Calculated properties

Fe$_3$Co (space group #65) / DFT-PBEsol (remark: doubtful: it includes the strain energy of another functional's geometry) / energy of formation 0.03 eV per atom
TiSiO$_4$ (space group #5) / DFT-r2SCAN / computed band gap 4.55 eV
andalusite (Al$_2$SiO$_5$), point defect Sn$_\text{Al}$ (5-fold site), substituted fraction x = 1/8 / DFT-PBE / lattice constant a 8.232 Å / lattice constant b 8.174 Å / lattice constant c 5.659 Å / mean distance from the doped site to its 5 nearest neighbours 2.127 Å / change in volume per atom 7.809 %
(0001) ilmenite-type ZnSnO$_3$ surface, film thickness 14.0 Å / DFT-PBEsol / mean distance to the nearest neighbour 1.993 Å / distance between the film's outermost nuclei 11.93 Å / shortest distance between two atoms 1.886 Å
GaP (space group P3m1), under +0.75% of biaxial strain in the (0001) plane / DFT-PBE / lattice constant a 3.909 Å / lattice constant c 6.374 Å
trigonal Te (space group P3121), (0001) surface, 11.9 Å film / PBEsol+D3 (remark: doubtful: it includes the strain energy of another functional's geometry) / surface energy 0.59 J/m²
(010) PdNiSi$_2$ surface (space group #26), film thickness 11.9 Å / DFT-PBE / surface energy 1.70 J/m²
CoNi2Al3 (space group P-3m1), (10-10) surface, 17.5 Å film / r2SCAN+rVV10 / density of states within about 0.2 eV of the Fermi level 0.622 states/eV per atom
Ag (space group Fm-3m), Pd substituting for Ag, 1 in 27 / DFT-PBE (remark: doubtful: the k-mesh, or the interpolation on it, may be too coarse) / density of states within about 0.4 eV of the Fermi level 0.326 states/eV per atom
Hf$_4$TiSnS$_{12}$ (space group #2), free-standing 2D crystal, 1 layer thick / r2SCAN+D3(BJ) / cleavage energy 0.33 J/m²
InGaO$_3$ (space group #194), point defect N$_\text{O}$ (3-fold site), substituted fraction x = 1/18 / DFT-PBEsol (remark: doubtful: it includes the strain energy of another functional's geometry) / substitution energy 4.24 eV
FeNiB (space group Ima2), (010) surface, 10.0 Å film / SevenNet-0 (machine-learned potential) / surface energy 2.37 J/m²
(100) MnP-type IrSi surface, film thickness 8.4 Å / DFT-PBE / mean distance to the nearest neighbour 2.387 Å / distance between the film's outermost nuclei 7.290 Å / shortest distance between two atoms 2.356 Å
Nb$_3$Ga$_2$ (space group #127), point defect V$_\text{Nb}^{0}$ (4-fold site), periodic cell with 30 atoms / DFT-PBEsol / density of states within about 0.4 eV of the Fermi level 0.523 states/eV per atom
Sr2Zr7O16 (space group R-3) / HSE06@PBE / computed widest gap near the Fermi level 6.006 eV / computed gap between filled and empty levels 6.006 eV
Ba$_4$SnPbO$_8$ (space group #10) / MACE-MPA-0 (machine-learned potential) / shear modulus (Hill average) 33.86 GPa / Young's modulus (Hill average) 88.85 GPa / highest zone-centre vibration of the computed cell 521.7 cm⁻¹ / energy of mixing from Ba2PbO4 and Ba2SnO4 in the Pbam structure 1.186 meV/atom / Poisson's ratio (Hill average) 0.312 / longitudinal speed of sound in a polycrystal 4.347 km/s
ordered Sn$_{0.125}$Si$_{0.875}$C (space group #8), point defect Bi$_\text{Si}$ (site 4 of 7), 7.14% Bi doping / DFT-PBE / lattice constant a 21.65 Å / lattice constant b 3.199 Å / lattice constant c 5.578 Å / mean distance from the doped site to its 4 nearest neighbours 2.210 Å / change in volume per atom 4.225 %
(010) W$_2$TiVO$_8$ surface (space group #65), film thickness 6.9 Å / DFT-PBE (remark: doubtful) / mean distance to the nearest neighbour 1.910 Å / distance between the film's outermost nuclei 6.866 Å / shortest distance between two atoms 1.802 Å
(100) BaCaZr$_2$O$_6$ surface (space group #44), film thickness 8.8 Å / AM05 / computed band gap 3.54 eV
ordered AlP$_{0.8}$As$_{0.2}$ (space group #160) / revTPSS / computed widest gap near the Fermi level 1.301 eV / computed gap between filled and empty levels 1.301 eV
TiSnS$_2$Te$_2$ (space group #156), point defect As$_\text{S}$ (next to 3 Sn), substituted fraction x = 1/8 / DFT (LDA) (remark: doubtful) / density of states within about 0.4 eV of the Fermi level 0.403 states/eV per atom
TiBiRu$_2$O$_6$ (space group #146) / DFT-PBEsol / density 7.987 g/cm³ / mean distance to the nearest neighbour 2.008 Å / lattice constant a 5.137 Å / lattice constant c 15.14 Å / mean distance from Ru to its 6 nearest neighbours 2.079 Å
β-FeB (space group Pnma), (010) surface, 8.8 Å film / DFT-PBEsol / net moment 0.59 μB per atom
Mg$_3$PAs (space group #6), point defect Sb$_\text{Mg}$ (site 1 of 3), substituted fraction x = 1/18 / PBE+D4 (remark: doubtful: it includes the strain energy of another functional's geometry) / substitution energy 2.99 eV
Na$_6$PBi (space group #187), point defect V$_\text{Na}^{0}$ (3-fold site), periodic cell with 24 atoms / DFT-PBEsol (remark: doubtful: the moment doesn't fit the electron count, so bands are partly filled on this k-mesh) / net spin moment of the cell 0.565 μB / largest spin moment on one atom 0.076 μB
ordered Hf$_{0.25}$Zr$_{0.75}$O$_2$ (space group #38) / DFT-PBEsol / lattice constant a 3.578 Å / lattice constant b 7.154 Å / lattice constant c 10.33 Å
(010) IrPt surface (space group #59), film thickness 9.6 Å / DFT-r2SCAN (remark: doubtful: it includes the strain energy of another functional's geometry) / surface energy 2.62 J/m²
TiSn$_2$S$_6$ (space group #164) / PBE+D3(BJ) / lattice constant a 3.578 Å / lattice constant c 17.16 Å
(010) Be$_3$Zn$_3$S$_4$Se$_2$ surface (space group #8), film thickness 5.6 Å / DFT-PBEsol / computed band gap 2.61 eV
WReO$_6$ (space group #225), vanadium-for-W substitution, substituted fraction x = 1/4 / DFT-r2SCAN (remark: doubtful) / substitution energy 0.88 eV
NbMoS$_4$ (space group #187), point defect W$_\text{Nb}$, 1-in-4 doping, with +3% equibiaxial strain parallel to (0001) / revPBE (remark: doubtful: it includes the strain energy of another functional's geometry) / substitution energy 0.75 eV
(11$\bar{2}$0) ordered ZnS$_{0.25}$Se$_{0.75}$ surface (space group #160), film thickness 9.8 Å / r2SCANh / computed smallest direct gap 3.118 eV